r²SCAN+rVV10 gives a neutral Zn vacancy defect in zinc metasilicate (ZnSiO₃) (space group C2/m, No. 12) (periodic cell with 30 atoms) a net spin moment of the cell of 2 μB and a largest spin moment on one atom of 0.300 μB. r²SCAN+D3(BJ) gives a substitutional F impurity at the O site in ilmenite-type lithium niobate (space group R3̄, No. 148) (substituted fraction x = 1/24) a net spin moment of the cell of 1 μB and a largest spin moment on one atom of 0.199 μB. PBE gives a substitutional Sc impurity at the In site (site 1 of 3) in ordered In₀.₇₅Al₀.₂₅N (space group R3m, No. 160) (substituted fraction x = 1/12) a lattice constant a of 3.442 Å, a lattice constant c of 34.12 Å, a mean distance from the doped site to its 4 nearest neighbours of 2.094 Å and a change in volume per atom of -0.623 %. LDA predicts that a neutral Ge vacancy defect (site 7 of 10) in SnGe₁₀Si (space group Pm, No. 6) (periodic cell with 24 atoms) has a density of states within about 0.4 eV of the Fermi level of 0.200 states/eV per atom. B3LYP gives a substitutional Ce impurity at the Si site (site 2 of 3) in ordered Ge₁.₅Si₁.₅N₄ (space group Pm, No. 6) (substituted fraction x = 1/6) a calculated widest gap near the Fermi level of 3.416 eV and a calculated gap between filled and empty levels of 3.416 eV. PBE predicts that Zr3WO8 (space group P-4m2) has a volume of 11.1 Å³ per atom. PBEsol predicts that Zn₆SSe₅ (space group P1, No. 1) has a lattice constant a of 3.942 Å, a lattice constant b of 6.475 Å and a lattice constant c of 10.43 Å. PBE+D3(BJ) gives GaAgBr₄ (space group C2/m, No. 12) (remark: without LO-TO splitting) a highest zone-center phonon of 228 cm⁻¹.